DFT results

Task: estimate the HSE06 + SOC result for the junction between Al$_{0.8125}$Ga$_{0.1875}$As$_{0.3125}$P$_{0.6875}$ and ZnSSe (Se fraction 0.75) on a (110) GaAs$_{0.6875}$P$_{0.3125}$ substrate.
Answer: valence band step from ZnS$_{0.25}$Se$_{0.75}$ to Al$_{0.8125}$Ga$_{0.1875}$As$_{0.3125}$P$_{0.6875}$ 0.477 eV, theoretical E$_{g}$(Al$_{0.8125}$Ga$_{0.1875}$As$_{0.3125}$P$_{0.6875}$) 2.05 eV and theoretical E$_{g}$(ZnS$_{0.25}$Se$_{0.75}$) 2.50 eV

Task: estimate the HSE06 + SOC result for the junction between GaAsP (P fraction 0.3125) and Ge on a (110) Ge substrate.
Answer: valence band step from Ge to GaAs$_{0.6875}$P$_{0.3125}$ -0.671 eV, theoretical E$_{g}$(GaAs$_{0.6875}$P$_{0.3125}$) 1.51 eV and theoretical E$_{g}$(Ge) 0.716 eV

Q: What does HSE06 + SOC give for the junction between AlGaN (Al fraction 0.8125) and GaN on a (0001) GaN substrate (remark: this method failed a lab check: barrier for holes)?
A: The valence band step from GaN to Al$_{0.8125}$Ga$_{0.1875}$N is -0.427 eV.

Task: estimate the HSE06 + SOC result for the junction between AlGaAs (Al fraction 0.8125) and MgS on a (110) GaAs substrate.
Answer: valence band step from MgS to Al$_{0.8125}$Ga$_{0.1875}$As 2.44 eV, theoretical E$_{g}$(Al$_{0.8125}$Ga$_{0.1875}$As) 1.96 eV and theoretical E$_{g}$(MgS) 4.53 eV

Q: What does a dielectric-dependent hybrid + SOC give for AgNbO3/NaSbO3 on Ca0.5Pb0.5Zr0.5Ge0.5O3(001)?
A: The valence band step from NaSbO$_{3}$ to AgNbO$_{3}$ is 1.43 eV, the theoretical E$_{g}$(AgNbO$_{3}$) is 2.26 eV and the theoretical E$_{g}$(NaSbO$_{3}$) is 3.12 eV.

Q: What does HSE06 + SOC give for the junction between ZnO and MgZnO (Mg fraction 0.375) on a (0001) ZnO substrate (remark: this method failed a lab check: barrier for holes)?
A: The valence band step from Mg$_{0.375}$Zn$_{0.625}$O to ZnO is 0.360 eV.

Q: What does a dielectric-dependent hybrid + SOC give for the junction between β-Al$_{0.25}$In$_{0.25}$Ga$_{1.5}$O$_{3}$ and β-AlIn$_{0.5}$Ga$_{0.5}$O$_{3}$ on a (001) β-Al$_{0.25}$In$_{0.25}$Ga$_{1.5}$O$_{3}$ substrate (remark: this method failed a lab check: barrier for holes)?
A: The valence band step from β-AlIn$_{0.5}$Ga$_{0.5}$O$_{3}$ to β-Al$_{0.25}$In$_{0.25}$Ga$_{1.5}$O$_{3}$ is 0.0422 eV.

Task: estimate the HSE06 + SOC result for the junction between GeSn (Sn fraction 0.125) and Si on a (110) Si$_{0.375}$Ge$_{0.625}$ substrate.
Answer: valence band step from Si to Ge$_{0.875}$Sn$_{0.125}$ 1.01 eV and theoretical E$_{g}$(Si) 0.937 eV